[RPBE] dangling bond of O3≡Si• type near the SiO₂/Si₀.₅Ge₀.₅(001) interface (Si₀.₅Ge₀.₅ strained to Si), 3.6 Å into the amorphous SiO2 from interface 2, total charge 0, reaction: Si• + NH3 → Si-NH2 + H (remark: one path at one site in one model; the bonds that change differ from those named; an end point may not be fully relaxed; more than one step, with one saddle converged; no saddle lies above both ends; not checked against measurements): apparent activation energy relative to the separated neutral dangling bond and gas-phase NH₃ = 0.50 eV
[r2SCAN+rVV10] threefold-coordinated Si atom with one dangling bond and three N neighbours, near the interface between Si₃N₄ and the polar faces of Al₀.₂₅Ga₀.₇₅N, 5.1 Å into the amorphous Si3N4 from interface 2, the N face, (000-1), of Al0.25Ga0.75N against Si3N4, total charge 0, reaction: Si• + NH3 → Si-NH2 + H (remark: one path at one site in one model; the bonds that change differ from those named; not checked against measurements): apparent activation energy relative to the separated neutral dangling bond and gas-phase NH₃ = 0.49 eV, formation energy of the final state from the neutral dangling bond and gas-phase NH₃ = 0.26 eV